Calculations on the (10-12) surface plane of Ga4 Mn2 Ru3 (P-3m1, no. 164) with DFT-r2SCAN yield a surface formation energy of 1.4 J/m^2.
Calculations on the (101) surface plane of N1 Zr2 (P4_2/mnm, no. 136) with DFT-r2SCAN yield a surface formation energy of 2.3 J/m^2.